Relaxed structures from a DFT study of AlH3(N(CH3)3) adsorbed on Al-terminated Al3Ti(110) precovered with 7.1 CH3 per nm²

They can include metastable forms and reference structures, such as a clean host or a free molecule. Learned potentials proposed many of the starting structures, and made any amorphous part.

A slab (Al66C10H30Ti18), relaxed in rev-vdW-DF2 with the first 48 atoms held:
124
Lattice="10.842 0 0 -2.7105 12.9145 0 0 0 25" pbc="T T F"
Al 1.355 2.152 6
Al 4.066 2.152 6
Al 6.776 2.152 6
Al 9.487 2.152 6
Al -1.355 6.457 6
Al 1.355 6.457 6
Al 4.066 6.457 6
Al 6.776 6.457 6
Al -1.355 10.762 6
Al 1.355 10.762 6
Al 4.066 10.762 6
Al 6.776 10.762 6
Al 0 0 7.355
Ti 2.711 0 7.355
Al 5.421 0 7.355
Ti 8.132 0 7.355
Ti 0 4.305 7.355
Al 2.71 4.305 7.355
Ti 5.421 4.305 7.355
Al 8.132 4.305 7.355
Al 0 8.61 7.355
Ti 2.711 8.61 7.355
Al 5.421 8.61 7.355
Ti 8.131 8.61 7.355
Al 1.355 2.152 8.71
Al 4.066 2.152 8.71
Al 6.776 2.152 8.71
Al 9.487 2.152 8.71
Al -1.355 6.457 8.71
Al 1.355 6.457 8.71
Al 4.066 6.457 8.71
Al 6.776 6.457 8.71
Al -1.355 10.762 8.71
Al 1.355 10.762 8.71
Al 4.066 10.762 8.71
Al 6.776 10.762 8.71
Ti 0 0 10.066
Al 2.711 0 10.066
Ti 5.421 0 10.066
Al 8.132 0 10.066
Al 0 4.305 10.066
Ti 2.71 4.305 10.066
Al 5.421 4.305 10.066
Ti 8.132 4.305 10.066
Ti 0 8.61 10.066
Al 2.711 8.61 10.066
Ti 5.421 8.61 10.066
Al 8.131 8.61 10.066
Al 1.39 2.158 11.325
Al 6.764 6.464 11.277
Al 9.526 2.141 11.435
Al 4.058 2.163 11.374
Al 6.78 2.169 11.427
Al 1.361 6.454 11.427
Al 1.366 10.722 11.369
Al 6.772 10.745 11.425
Al -1.343 10.754 11.43
Al 9.467 6.43 11.453
Al 4.074 6.495 11.457
Al 4.045 10.793 11.465
Ti 8.182 0.066 12.749
Ti 0.027 4.266 12.711
Ti 5.439 4.314 12.719
Ti 8.114 8.597 12.711
Ti 0.044 12.878 12.699
Ti 2.686 8.629 12.839
Al 5.457 0.07 12.914
Al 2.742 4.38 12.858
Al -0.046 8.513 12.904
Al 5.393 8.685 12.947
Al 8.162 4.193 12.992
Al -2.672 12.889 13.005
Al 6.777 6.443 13.831
Al 1.429 2.176 13.942
Al 4.056 2.235 14.028
Al 1.382 10.808 13.986
Al 1.341 6.313 14.19
Al 6.834 10.721 14.198
Al -1.299 10.812 14.24
Al 4.159 11.003 14.219
Al 6.763 2.114 14.313
Al 9.576 2.148 14.327
Al 4.127 6.487 14.27
Al 9.429 6.475 14.27
H 2.478 8.567 15.146
C 1.759 9.393 15.401
H 0.823 8.913 15.718
C 2.855 2.023 15.768
H 1.789 1.85 16.037
C 1.416 5.773 16.14
C 6.723 10.055 16.109
C 3.947 11.582 16.141
H 3.343 1.118 16.169
C 4.551 6.64 16.238
C -1.065 11.04 16.237
C 9.804 2.195 16.335
C 6.479 2.294 16.305
H 2.341 5.213 16.337
C 9.086 6.508 16.257
H 7.564 9.372 16.297
H 5.791 9.495 16.267
H 2.216 9.899 16.263
H 2.991 12.108 16.295
H 3.148 2.906 16.359
H 0.566 5.113 16.361
H 5.523 7.14 16.389
H 4.757 12.297 16.355
H 8.097 6.931 16.493
H -0.089 11.487 16.483
H 5.468 2.007 16.629
H 6.626 3.353 16.577
H -1.848 11.718 16.615
H -0.042 2.535 16.655
H 9.131 5.491 16.678
H 4.621 5.642 16.7
H 9.623 1.2 16.775
H 9.078 2.897 16.772
H 1.382 6.63 16.829
H -1.002 7.123 16.772
H 3.79 7.222 16.781
H -1.151 10.088 16.782
H 6.767 10.875 16.842
H 7.189 1.682 16.878
H 4.023 10.76 16.867

A slab (Al66C10H30Ti18), relaxed in rev-vdW-DF2 with the first 48 atoms held:
124
Lattice="10.842 0 0 -2.7105 12.9145 0 0 0 25" pbc="T T F"
Al 1.355 2.152 6
Al 4.066 2.152 6
Al 6.776 2.152 6
Al 9.487 2.152 6
Al -1.355 6.457 6
Al 1.355 6.457 6
Al 4.066 6.457 6
Al 6.776 6.457 6
Al -1.355 10.762 6
Al 1.355 10.762 6
Al 4.066 10.762 6
Al 6.776 10.762 6
Al 0 0 7.355
Ti 2.711 0 7.355
Al 5.421 0 7.355
Ti 8.132 0 7.355
Ti 0 4.305 7.355
Al 2.71 4.305 7.355
Ti 5.421 4.305 7.355
Al 8.132 4.305 7.355
Al 0 8.61 7.355
Ti 2.711 8.61 7.355
Al 5.421 8.61 7.355
Ti 8.131 8.61 7.355
Al 1.355 2.152 8.71
Al 4.066 2.152 8.71
Al 6.776 2.152 8.71
Al 9.487 2.152 8.71
Al -1.355 6.457 8.71
Al 1.355 6.457 8.71
Al 4.066 6.457 8.71
Al 6.776 6.457 8.71
Al -1.355 10.762 8.71
Al 1.355 10.762 8.71
Al 4.066 10.762 8.71
Al 6.776 10.762 8.71
Ti 0 0 10.066
Al 2.711 0 10.066
Ti 5.421 0 10.066
Al 8.132 0 10.066
Al 0 4.305 10.066
Ti 2.71 4.305 10.066
Al 5.421 4.305 10.066
Ti 8.132 4.305 10.066
Ti 0 8.61 10.066
Al 2.711 8.61 10.066
Ti 5.421 8.61 10.066
Al 8.131 8.61 10.066
Al 9.477 2.159 11.281
Al 1.365 10.756 11.282
Al 4.078 2.139 11.436
Al 1.363 6.444 11.425
Al 4.074 6.42 11.375
Al 9.472 6.436 11.423
Al -1.322 10.743 11.437
Al 4.061 10.772 11.449
Al 6.785 10.796 11.417
Al 1.345 2.129 11.454
Al 6.785 2.184 11.464
Al 6.746 6.495 11.461
Ti 8.156 0.02 12.721
Ti -0.024 4.291 12.708
Ti 2.724 8.591 12.712
Ti 8.165 8.667 12.734
Ti 0.022 12.863 12.716
Ti 5.393 4.326 12.845
Al 5.466 0.031 12.929
Al 2.662 4.21 12.905
Al 0.014 8.525 12.945
Al 5.439 8.711 12.925
Al -2.669 12.848 12.947
Al 8.098 4.37 12.95
Al 9.489 2.146 13.841
Al 1.376 10.749 13.842
Al 4.075 6.513 13.993
Al 4.047 2.022 14.181
Al -1.31 6.388 14.213
Al 1.396 6.479 14.237
Al 6.854 6.671 14.19
Al 6.795 10.796 14.223
Al 1.292 2.178 14.281
Al 6.837 2.166 14.276
Al -1.286 10.667 14.293
Al 4.024 10.749 14.268
H 5.205 4.264 15.129
C 4.5 5.098 15.398
H 3.57 4.622 15.738
C 4.129 1.43 16.116
C 6.62 7.389 16.067
C 6.863 11.48 16.128
C 7.247 2.364 16.243
H 4.98 5.6 16.25
C 9.385 5.831 16.152
C 1.651 6.712 16.23
H 5.642 7.883 16.186
H 7.402 8.15 16.222
H 3.264 0.786 16.329
H 5.038 0.836 16.285
C 0.98 2.254 16.27
H 8.46 5.262 16.319
C -0.876 10.404 16.251
C 3.707 10.616 16.256
H 7.791 12.045 16.296
H 6.018 12.159 16.31
H 8.217 2.866 16.394
H -0.609 5.175 16.396
H 0.05 9.815 16.368
H 0.007 2.714 16.507
H 2.607 7.204 16.466
H 2.76 10.104 16.483
H 0.843 7.35 16.622
H 0.996 1.247 16.714
H 7.306 1.378 16.729
H 4.518 10.05 16.74
H 3.671 11.618 16.712
H 4.124 2.27 16.826
H 1.76 2.855 16.763
H 6.479 2.96 16.762
H 1.614 5.75 16.764
H 9.396 6.691 16.839
H -1.686 9.861 16.76
H -0.727 11.367 16.765
H 6.732 6.627 16.853
H 6.818 10.659 16.86

A slab (Al66C10H30Ti18), relaxed in rev-vdW-DF2 with the first 48 atoms held:
124
Lattice="10.842 0 0 -2.7105 12.9145 0 0 0 25" pbc="T T F"
Al 1.355 2.152 6
Al 4.066 2.152 6
Al 6.776 2.152 6
Al 9.487 2.152 6
Al -1.355 6.457 6
Al 1.355 6.457 6
Al 4.066 6.457 6
Al 6.776 6.457 6
Al -1.355 10.762 6
Al 1.355 10.762 6
Al 4.066 10.762 6
Al 6.776 10.762 6
Al 0 0 7.355
Ti 2.711 0 7.355
Al 5.421 0 7.355
Ti 8.132 0 7.355
Ti 0 4.305 7.355
Al 2.71 4.305 7.355
Ti 5.421 4.305 7.355
Al 8.132 4.305 7.355
Al 0 8.61 7.355
Ti 2.711 8.61 7.355
Al 5.421 8.61 7.355
Ti 8.131 8.61 7.355
Al 1.355 2.152 8.71
Al 4.066 2.152 8.71
Al 6.776 2.152 8.71
Al 9.487 2.152 8.71
Al -1.355 6.457 8.71
Al 1.355 6.457 8.71
Al 4.066 6.457 8.71
Al 6.776 6.457 8.71
Al -1.355 10.762 8.71
Al 1.355 10.762 8.71
Al 4.066 10.762 8.71
Al 6.776 10.762 8.71
Ti 0 0 10.066
Al 2.711 0 10.066
Ti 5.421 0 10.066
Al 8.132 0 10.066
Al 0 4.305 10.066
Ti 2.71 4.305 10.066
Al 5.421 4.305 10.066
Ti 8.132 4.305 10.066
Ti 0 8.61 10.066
Al 2.711 8.61 10.066
Ti 5.421 8.61 10.066
Al 8.131 8.61 10.066
Al 6.79 2.14 11.29
Al 6.754 10.752 11.278
Al 1.366 2.162 11.432
Al 9.479 2.167 11.443
Al -1.351 6.48 11.438
Al 1.377 6.498 11.36
Al 6.766 6.466 11.434
Al 1.336 10.743 11.428
Al 4.047 10.755 11.43
Al 4.118 2.093 11.452
Al -1.393 10.777 11.462
Al 4.074 6.439 11.59
Ti 8.132 0.006 12.709
Ti 5.484 4.23 12.693
Ti 0.059 4.327 12.748
Ti 8.089 8.623 12.737
Ti -0.007 12.9 12.73
Ti 2.671 8.609 12.765
Al 5.398 8.671 12.832
Al 8.193 4.372 12.92
Al -0.056 8.659 12.927
Al 2.72 12.792 12.925
Al -0.006 0.124 12.96
Al 2.77 4.127 12.971
Al 6.782 10.808 13.837
Al 6.769 2.156 13.857
Al 1.431 6.345 13.951
Al 6.585 6.421 14.135
Al 1.324 10.764 14.242
Al 4.13 10.768 14.245
Al 4.102 1.834 14.321
Al 1.352 2.118 14.296
Al 9.438 2.237 14.253
Al -1.307 6.432 14.254
Al -1.42 10.907 14.29
H 3.112 8.39 14.822
Al 4.816 4.503 15.121
C 2.61 7.428 15.141
H 3.443 6.822 15.522
C 6.453 7.281 15.962
H 1.978 7.733 15.991
H 7.138 8.142 16.009
H 5.434 7.665 16.127
H 5.51 0.779 16.243
C 4.548 1.32 16.234
C 8.881 2.264 16.2
C 1.223 10.4 16.228
C 4.524 10.787 16.228
C -1.923 11.14 16.234
C 1.313 2.357 16.299
C -1.173 6.508 16.261
H 7.939 11.638 16.332
H 7.803 2.452 16.353
H 0.389 9.716 16.443
H 5.575 11.031 16.449
H 0.824 3.312 16.545
H 3.769 0.618 16.571
H -0.145 6.31 16.602
H 2.145 9.937 16.599
H 9.103 1.285 16.656
H 2.316 2.359 16.741
H 9.023 5.731 16.702
H -1.488 7.483 16.662
H 4.308 9.812 16.693
H 3.902 11.552 16.722
H 0.741 1.544 16.771
H 9.429 3.043 16.751
H 6.707 6.595 16.784
H -1.985 10.172 16.757
H 1.057 11.328 16.794
H -1.183 11.768 16.752
H 4.611 2.133 16.969
C 4.367 4.742 17.029
H 3.399 4.286 17.282
H 4.33 5.805 17.306
H 5.139 4.268 17.658

A slab (Al66C10H30Ti18), relaxed in rev-vdW-DF2 with the first 48 atoms held:
124
Lattice="10.842 0 0 -2.7105 12.9145 0 0 0 25" pbc="T T F"
Al 1.355 2.152 6
Al 4.066 2.152 6
Al 6.776 2.152 6
Al 9.487 2.152 6
Al -1.355 6.457 6
Al 1.355 6.457 6
Al 4.066 6.457 6
Al 6.776 6.457 6
Al -1.355 10.762 6
Al 1.355 10.762 6
Al 4.066 10.762 6
Al 6.776 10.762 6
Al 0 0 7.355
Ti 2.711 0 7.355
Al 5.421 0 7.355
Ti 8.132 0 7.355
Ti 0 4.305 7.355
Al 2.71 4.305 7.355
Ti 5.421 4.305 7.355
Al 8.132 4.305 7.355
Al 0 8.61 7.355
Ti 2.711 8.61 7.355
Al 5.421 8.61 7.355
Ti 8.131 8.61 7.355
Al 1.355 2.152 8.71
Al 4.066 2.152 8.71
Al 6.776 2.152 8.71
Al 9.487 2.152 8.71
Al -1.355 6.457 8.71
Al 1.355 6.457 8.71
Al 4.066 6.457 8.71
Al 6.776 6.457 8.71
Al -1.355 10.762 8.71
Al 1.355 10.762 8.71
Al 4.066 10.762 8.71
Al 6.776 10.762 8.71
Ti 0 0 10.066
Al 2.711 0 10.066
Ti 5.421 0 10.066
Al 8.132 0 10.066
Al 0 4.305 10.066
Ti 2.71 4.305 10.066
Al 5.421 4.305 10.066
Ti 8.132 4.305 10.066
Ti 0 8.61 10.066
Al 2.711 8.61 10.066
Ti 5.421 8.61 10.066
Al 8.131 8.61 10.066
Al 4.058 2.165 11.333
Al 6.761 6.465 11.278
Al 9.521 2.137 11.428
Al 1.393 2.151 11.365
Al 6.777 2.175 11.433
Al 1.357 6.453 11.427
Al 1.367 10.722 11.371
Al 6.772 10.749 11.422
Al -1.34 10.753 11.426
Al 9.463 6.43 11.454
Al 4.069 6.494 11.456
Al 4.044 10.791 11.465
Ti 8.176 0.064 12.746
Ti 0.015 4.255 12.725
Ti 5.429 4.324 12.715
Ti 8.109 8.603 12.712
Ti 0.047 12.877 12.704
Ti 2.682 8.628 12.838
Al 5.46 0.062 12.933
Al 2.733 4.379 12.857
Al -0.051 8.515 12.9
Al 5.388 8.688 12.949
Al 8.158 4.202 12.99
Al -2.668 12.893 12.97
Al 6.77 6.447 13.832
Al 1.426 2.203 14.013
Al 4.054 2.209 13.952
Al 1.377 10.805 13.988
Al 1.335 6.314 14.187
Al 6.828 10.726 14.198
Al -1.305 10.811 14.239
Al 4.156 11.003 14.223
Al 9.563 2.098 14.32
Al 6.751 2.168 14.298
Al 4.12 6.494 14.267
Al 9.421 6.484 14.268
H 2.478 8.56 15.135
C 1.766 9.389 15.398
C 2.682 1.996 15.749
H 0.831 8.912 15.721
H 2.409 0.993 16.113
H 3.731 2.145 16.093
C 1.408 5.765 16.136
C 6.705 10.084 16.117
C 3.928 11.613 16.135
C 4.536 6.657 16.237
C -1.066 11.007 16.24
C 9.841 1.811 16.302
C 6.54 2.575 16.269
H 2.132 2.767 16.318
H 2.337 5.213 16.334
C 9.08 6.51 16.255
H 7.545 9.404 16.319
H 5.772 9.526 16.277
H 2.233 9.889 16.258
H 2.961 12.123 16.274
H 4.725 12.347 16.335
H 5.698 3.267 16.436
H 0.56 5.099 16.352
H 5.506 7.159 16.388
H -0.09 1.218 16.488
H 8.096 6.944 16.492
H -0.092 11.452 16.495
H -1.854 11.665 16.639
H 8.998 1.262 16.747
H 7.444 3.072 16.652
H 9.108 5.489 16.669
H 4.604 5.662 16.707
H 9.948 2.77 16.836
H 1.364 6.619 16.829
H -1 7.111 16.776
H 3.772 7.242 16.773
H -1.142 10.04 16.761
H 6.744 10.915 16.838
H 6.372 1.664 16.866
H 4.017 10.809 16.88

A slab (Al67C13H42NTi18), relaxed in rev-vdW-DF2 with the first 48 atoms held:
141
Lattice="10.842 0 0 -2.7105 12.9145 0 0 0 30" pbc="T T F"
Al 1.355 2.152 6
Al 4.066 2.152 6
Al 6.776 2.152 6
Al 9.487 2.152 6
Al -1.355 6.457 6
Al 1.355 6.457 6
Al 4.066 6.457 6
Al 6.776 6.457 6
Al -1.355 10.762 6
Al 1.355 10.762 6
Al 4.066 10.762 6
Al 6.776 10.762 6
Al 0 0 7.355
Ti 2.711 0 7.355
Al 5.421 0 7.355
Ti 8.132 0 7.355
Ti 0 4.305 7.355
Al 2.71 4.305 7.355
Ti 5.421 4.305 7.355
Al 8.132 4.305 7.355
Al 0 8.61 7.355
Ti 2.711 8.61 7.355
Al 5.421 8.61 7.355
Ti 8.131 8.61 7.355
Al 1.355 2.152 8.71
Al 4.066 2.152 8.71
Al 6.776 2.152 8.71
Al 9.487 2.152 8.71
Al -1.355 6.457 8.71
Al 1.355 6.457 8.71
Al 4.066 6.457 8.71
Al 6.776 6.457 8.71
Al -1.355 10.762 8.71
Al 1.355 10.762 8.71
Al 4.066 10.762 8.71
Al 6.776 10.762 8.71
Ti 0 0 10.066
Al 2.711 0 10.066
Ti 5.421 0 10.066
Al 8.132 0 10.066
Al 0 4.305 10.066
Ti 2.71 4.305 10.066
Al 5.421 4.305 10.066
Ti 8.132 4.305 10.066
Ti 0 8.61 10.066
Al 2.711 8.61 10.066
Ti 5.421 8.61 10.066
Al 8.131 8.61 10.066
Al 4.061 2.166 11.337
Al 6.773 2.156 11.302
Al -1.336 6.403 11.345
Al 9.489 2.135 11.448
Al 1.357 2.182 11.445
Al 4.08 6.439 11.434
Al 6.8 6.424 11.432
Al -1.349 10.785 11.412
Al 1.374 10.775 11.404
Al 4.096 10.787 11.368
Al 1.343 6.474 11.473
Al 6.781 10.746 11.45
Ti 2.721 0.007 12.704
Ti 8.22 8.587 12.697
Ti 2.777 8.663 12.684
Al 8.124 4.235 12.824
Ti -0.01 4.304 12.819
Al 2.686 12.845 12.831
Ti 5.408 12.842 12.787
Al 5.489 8.548 12.872
Al 0.062 8.703 12.914
Al -2.7 12.885 12.938
Ti 5.435 4.288 12.965
Al 2.698 4.385 13.049
Al 6.846 2.07 13.887
Al -1.275 6.512 13.925
Al 4.028 1.996 13.962
Al 4.101 10.634 14.012
Al 4.096 6.552 14.223
Al 6.867 6.582 14.217
Al 1.446 6.732 14.237
Al 6.889 10.462 14.249
Al -1.292 10.818 14.188
Al 9.497 1.955 14.255
Al 1.379 2.175 14.251
Al 1.436 10.634 14.269
H 5.747 4.796 14.816
H -0.241 4.219 15.031
H 5.169 12.844 15.158
C -0.988 5.024 15.277
C 4.373 12.097 15.392
H 8.916 4.516 15.531
H 3.444 12.643 15.599
H 4.258 2.04 15.735
H 6.791 2.316 15.669
Al 5.413 3.293 15.671
C -1.403 11.551 16.079
C 1.665 2.651 16.211
H 2.414 3.46 16.224
H -0.577 5.49 16.184
C 4.11 6.54 16.248
C 7.392 6.854 16.16
C 1.046 7.209 16.165
H 8.273 7.514 16.217
C 6.635 10.161 16.228
H -2.345 12.101 16.207
H -0.574 12.259 16.225
C 9.434 1.746 16.281
H 0.045 7.659 16.279
C 1.628 10.719 16.285
H 4.714 11.596 16.309
H 5.715 9.589 16.434
H 1.782 7.966 16.467
H 10.271 1.115 16.617
H 8.502 1.256 16.596
H 7.675 5.906 16.637
H 3.236 5.992 16.626
H 5.023 6.062 16.628
H 7.488 9.568 16.583
H 2.583 10.274 16.605
H 0.756 3.039 16.689
H 6.596 7.334 16.745
H 4.069 7.561 16.663
H 1.59 11.757 16.651
H 2.04 1.8 16.802
H 9.513 2.711 16.805
H 0.816 10.158 16.768
H 6.61 11.094 16.809
H 1.125 6.359 16.862
H -1.345 10.772 16.854
H 6.461 1.376 17.655
H 7.583 3.573 17.727
H 4.679 1.294 17.792
N 5.48 3.268 17.771
C 5.579 1.821 18.132
H 3.388 3.318 18.134
H 6.609 5.035 18.108
C 6.705 3.955 18.265
H 4.211 4.903 18.265
C 4.294 3.831 18.476
H 5.668 1.734 19.227
H 6.828 3.756 19.343
H 4.415 3.678 19.561

A slab (Al67C13H42NTi18), relaxed in rev-vdW-DF2 with the first 48 atoms held:
141
Lattice="10.842 0 0 -2.7105 12.9145 0 0 0 30" pbc="T T F"
Al 1.355 2.152 6
Al 4.066 2.152 6
Al 6.776 2.152 6
Al 9.487 2.152 6
Al -1.355 6.457 6
Al 1.355 6.457 6
Al 4.066 6.457 6
Al 6.776 6.457 6
Al -1.355 10.762 6
Al 1.355 10.762 6
Al 4.066 10.762 6
Al 6.776 10.762 6
Al 0 0 7.355
Ti 2.711 0 7.355
Al 5.421 0 7.355
Ti 8.132 0 7.355
Ti 0 4.305 7.355
Al 2.71 4.305 7.355
Ti 5.421 4.305 7.355
Al 8.132 4.305 7.355
Al 0 8.61 7.355
Ti 2.711 8.61 7.355
Al 5.421 8.61 7.355
Ti 8.131 8.61 7.355
Al 1.355 2.152 8.71
Al 4.066 2.152 8.71
Al 6.776 2.152 8.71
Al 9.487 2.152 8.71
Al -1.355 6.457 8.71
Al 1.355 6.457 8.71
Al 4.066 6.457 8.71
Al 6.776 6.457 8.71
Al -1.355 10.762 8.71
Al 1.355 10.762 8.71
Al 4.066 10.762 8.71
Al 6.776 10.762 8.71
Ti 0 0 10.066
Al 2.711 0 10.066
Ti 5.421 0 10.066
Al 8.132 0 10.066
Al 0 4.305 10.066
Ti 2.71 4.305 10.066
Al 5.421 4.305 10.066
Ti 8.132 4.305 10.066
Ti 0 8.61 10.066
Al 2.711 8.61 10.066
Ti 5.421 8.61 10.066
Al 8.131 8.61 10.066
Al 4.057 6.463 11.295
Al 4.05 10.759 11.335
Al 1.351 2.124 11.403
Al 4.062 2.172 11.401
Al 6.78 2.153 11.406
Al 9.492 2.181 11.414
Al -1.354 6.462 11.413
Al 6.755 6.456 11.445
Al -1.351 10.736 11.406
Al 6.775 10.784 11.432
Al 1.376 6.437 11.453
Al 1.36 10.77 11.457
Ti 2.706 0.001 12.724
Ti 8.142 0.054 12.697
Ti 0.002 4.306 12.723
Ti 5.407 4.314 12.697
Ti 8.106 8.597 12.753
Al 5.407 0.101 12.867
Al 2.692 4.238 12.872
Al 8.117 4.354 12.919
Al -0.021 8.548 12.91
Ti 2.717 8.635 12.945
Al 8.128 12.904 12.907
Al 5.448 8.703 12.977
Al 4.059 6.437 13.845
Al 4.112 10.956 13.968
Al 1.369 2.07 14.145
Al -1.363 10.7 14.131
Al 6.78 2.128 14.173
Al 4.09 2.295 14.211
Al 9.5 2.286 14.184
Al 1.37 6.354 14.212
Al 9.456 6.517 14.223
Al 1.379 10.898 14.216
Al 6.716 6.455 14.275
Al 6.76 10.905 14.256
H 2.26 9.133 14.707
Al 3.944 8.787 15.536
H 4.074 10.53 15.634
H 1.264 12.79 15.895
C 1.234 1.293 16.014
H 1.069 4.555 16.031
C 1.632 5.5 16.029
H 5.432 8.372 15.981
C -1.303 10.051 16.045
H 0.291 0.739 16.108
C 6.796 1.376 16.054
C 9.442 2.876 16.117
C 1.453 11.72 16.059
H 2.059 0.588 16.179
H 5.911 0.75 16.204
H 7.689 0.751 16.187
C 4.003 2.712 16.188
H 2.691 5.236 16.165
C 6.49 5.804 16.18
C -1.303 6.656 16.237
H 8.691 9.379 16.229
H -0.381 9.476 16.204
C 6.705 11.258 16.244
H -0.515 3.482 16.35
H 8.553 3.499 16.285
H 3.077 3.247 16.423
H 4.854 3.361 16.439
H 7.162 4.952 16.364
H 5.46 5.459 16.354
H -0.428 7.246 16.529
H 2.441 11.645 16.531
H 5.77 11.768 16.514
H 8.654 7.18 16.617
H 7.546 11.893 16.553
H 9.602 5.668 16.714
H 4.05 1.819 16.825
H 9.41 2.029 16.816
H 1.266 2.061 16.8
H 6.804 2.164 16.82
H 6.764 10.311 16.799
H -1.345 10.88 16.765
H 0.685 11.365 16.756
H 1.29 6.074 16.899
H 6.72 6.593 16.908
H 1.324 8.008 17.198
H 1.491 9.755 17.513
H 3.332 6.54 17.604
N 3.302 8.669 17.56
C 1.843 8.762 17.798
H 4.892 7.328 17.974
H 3.61 10.738 17.96
C 3.807 7.383 18.115
H 5.064 9.711 18.115
C 3.984 9.765 18.299
H 1.62 8.589 18.865
H 3.567 7.332 19.19
H 3.787 9.655 19.378

A slab (Al67C13H42NTi18), relaxed in rev-vdW-DF2 with the first 48 atoms held:
141
Lattice="10.842 0 0 -2.7105 12.9145 0 0 0 30" pbc="T T F"
Al 1.355 2.152 6
Al 4.066 2.152 6
Al 6.776 2.152 6
Al 9.487 2.152 6
Al -1.355 6.457 6
Al 1.355 6.457 6
Al 4.066 6.457 6
Al 6.776 6.457 6
Al -1.355 10.762 6
Al 1.355 10.762 6
Al 4.066 10.762 6
Al 6.776 10.762 6
Al 0 0 7.355
Ti 2.711 0 7.355
Al 5.421 0 7.355
Ti 8.132 0 7.355
Ti 0 4.305 7.355
Al 2.71 4.305 7.355
Ti 5.421 4.305 7.355
Al 8.132 4.305 7.355
Al 0 8.61 7.355
Ti 2.711 8.61 7.355
Al 5.421 8.61 7.355
Ti 8.131 8.61 7.355
Al 1.355 2.152 8.71
Al 4.066 2.152 8.71
Al 6.776 2.152 8.71
Al 9.487 2.152 8.71
Al -1.355 6.457 8.71
Al 1.355 6.457 8.71
Al 4.066 6.457 8.71
Al 6.776 6.457 8.71
Al -1.355 10.762 8.71
Al 1.355 10.762 8.71
Al 4.066 10.762 8.71
Al 6.776 10.762 8.71
Ti 0 0 10.066
Al 2.711 0 10.066
Ti 5.421 0 10.066
Al 8.132 0 10.066
Al 0 4.305 10.066
Ti 2.71 4.305 10.066
Al 5.421 4.305 10.066
Ti 8.132 4.305 10.066
Ti 0 8.61 10.066
Al 2.711 8.61 10.066
Ti 5.421 8.61 10.066
Al 8.131 8.61 10.066
Al 4.056 6.463 11.298
Al 4.051 10.759 11.332
Al 1.35 2.126 11.408
Al 4.062 2.173 11.398
Al 6.781 2.156 11.408
Al 9.493 2.184 11.408
Al -1.354 6.464 11.412
Al 6.754 6.456 11.445
Al -1.349 10.737 11.408
Al 6.776 10.784 11.43
Al 1.375 6.438 11.455
Al 1.363 10.77 11.454
Ti 2.711 0.001 12.723
Ti 8.146 0.054 12.693
Ti -0.001 4.307 12.726
Ti 5.406 4.313 12.696
Ti 8.106 8.596 12.752
Al 5.414 0.104 12.867
Al 2.689 4.236 12.875
Al 8.114 4.355 12.92
Al -0.02 8.549 12.911
Ti 2.718 8.63 12.947
Al 8.133 12.899 12.909
Al 5.449 8.696 12.983
Al 4.061 6.433 13.851
Al 4.114 10.954 13.96
Al -1.365 10.686 14.142
Al 1.376 2.042 14.164
Al 6.784 2.108 14.191
Al 9.497 2.248 14.153
Al 4.09 2.283 14.199
Al 1.372 6.336 14.226
Al 9.458 6.513 14.22
Al 1.379 10.88 14.2
Al 6.763 10.887 14.246
Al 6.715 6.435 14.285
H 2.259 9.121 14.715
Al 3.936 8.804 15.548
H 4.065 10.545 15.627
H 1.221 12.825 15.819
C 9.453 2.977 16.041
H 5.422 8.394 15.997
C 1.45 11.767 16.014
C 1.218 1.357 16.063
C 6.812 1.452 16.105
H 1.157 4.583 16.108
C 1.675 5.553 16.069
C -1.305 10.119 16.08
H 0.282 0.793 16.169
C 4.004 2.754 16.164
H -0.516 3.619 16.215
H 8.552 3.59 16.175
H 2.744 5.342 16.22
C 6.504 5.858 16.215
C -1.283 6.719 16.227
C 6.689 11.3 16.223
H 2.052 0.673 16.273
H 5.934 0.82 16.285
H 7.714 0.847 16.27
H -0.389 9.543 16.262
H 8.684 9.463 16.295
H 3.075 3.289 16.384
H 4.85 3.416 16.396
H 7.175 5.013 16.433
H 5.473 5.524 16.408
H -0.406 7.324 16.486
H 2.452 11.744 16.465
H 5.753 11.82 16.469
H 7.529 11.943 16.517
H 8.677 7.255 16.596
H 9.631 5.751 16.74
H 0.711 11.412 16.741
H 4.059 1.878 16.825
H 1.226 2.159 16.815
H 9.452 2.18 16.797
H 6.806 2.275 16.833
H 6.745 10.371 16.809
H -1.338 10.978 16.765
H 1.305 6.143 16.916
H 6.738 6.676 16.909
H 1.325 8.041 17.272
H 1.48 9.804 17.488
N 3.3 8.738 17.582
H 3.339 6.613 17.713
C 1.842 8.83 17.825
H 3.589 10.823 17.911
H 4.9 7.421 18.028
H 5.054 9.816 18.095
C 3.817 7.478 18.182
C 3.974 9.866 18.28
H 1.628 8.715 18.901
H 3.593 7.47 19.262
H 3.782 9.789 19.364
